DFT results

Formula, Space group, Method, Remark, Alloy formation enthalpy from the Fm-3m parent compounds BaSrTi2O6 and BaSrZr2O6 [meV per atom]
TiZrSrBaO6, F-43m, SevenNet-0 (machine-learned potential), doubtful: the cell and its end members may not have kept one structure, -1.693